Within DFT (PBEsol), Zr5TaSi4 (space group P4/m) (+1.2% biaxial strain in the (001) plane) is found to have a computed band gap of 0.00 eV. PbSi2Ge3 (space group C222) was studied in r2SCAN meta-GGA (remark: doubtful: the gap is so narrow that the bands may be crossed or inverted), where its computed band gap equals 0.09 eV. Cs2AlGaC4O12 (space group P-1) was studied in HSE06 hybrid DFT, where its computed band gap equals 6.12 eV. Within HSE06 hybrid DFT, LuAlH6 (space group R-3m) (at 8 GPa) is found to have a computed band gap of 3.22 eV. Within rSCAN, ZnNbF6 (space group Fm-3m) is found to have a computed band gap of 0.00 eV. LiLuF4 (space group P2/c) was studied in HSE06@PBE, where its computed band gap equals 10.08 eV. Experiment gives LiLuF4 (scheelite, I41/a) a band gap of 10.4 eV (single crystal). Within HSE06 hybrid DFT, ScPd2Sb (space group Immm) is found to have a computed band gap of 0.00 eV. bismuth oxytelluride (space group I4/mmm) was studied in HSE06 hybrid DFT, where its computed band gap equals 0.31 eV. KNp2Te6 (space group Immm) was studied in HSE06 hybrid DFT, where its computed band gap equals 0.00 eV. Within DD-PBE0, LiLaO2 (space group P4/nmm) (on the lattice of LiYO2) is found to have a computed band gap of 2.64 eV. HgGeSe (space group P3m1) was studied in HSE06 hybrid DFT, where its computed band gap equals 0.00 eV. Within HISS+SOC, CH3F (space group P21/c) is found to have a computed band gap of 9.93 eV. Within HSE06 hybrid DFT, YScCS (space group P63mc) is found to have a computed band gap of 0.59 eV. Within HSE06 hybrid DFT, aluminum nitride (+1.5% shear strain between [1-100] and [11-20]) is found to have a computed band gap of 5.62 eV. When unstrained AlN (P63mc) is measured, the band gap is 6.0 eV (direct). Within DFT-LDA, Zr2Al3 (space group Fdd2) (-2% biaxial strain in the (001) plane) is found to have a computed band gap of 0.00 eV. Sr3Pd3Ga2Sn (space group Cm) was studied in HSE06 hybrid DFT, where its computed band gap equals 0.00 eV. Hf6N6TeS2 (space group P-31m) was studied in r2SCAN meta-GGA, where its computed band gap equals 0.91 eV. MgHg4S2Se3 (space group R3m) (-2.25% biaxial strain in the (0001) plane, other dimensions held) was studied in BLYP, where its computed band gap equals 0.00 eV. Within PBEsol+DMFT, HfCr2N (space group Immm) is found to have a computed band gap of 0.00 eV. W6Cu7 (space group R-3m) (+2% uniaxial strain along [1-100]) was studied in HSE06 hybrid DFT, where its computed band gap equals 0.00 eV. ZrRuCoMg (space group F-43m) was studied in AM05, where its computed band gap equals 0.00 eV. Cu4Zn2SiGeSe6Te2 (space group Pm) was studied in DFT (PBEsol), where its computed band gap equals 0.00 eV. Within r2SCAN+D3(BJ), sulfur (space group C2/c) (at 2 GPa) is found to have a computed band gap of 2.17 eV. Experimentally, S (Fddd) at ambient pressure has a band gap of 2.5 eV. Ti3S4SeTe (space group P3m1) (at 4 GPa) was studied in TASK, where its computed band gap equals 0.00 eV.